First-principles data

Zr<sub>5</sub>Sn<sub>3</sub>Si (P6<sub>3</sub>/mcm) / r²SCAN / centroid of the Zr-projected phonon DOS: 158 cm^-1 / centroid of the Sn-projected phonon DOS: 133 cm^-1 / centroid of the Si-projected phonon DOS: 310 cm^-1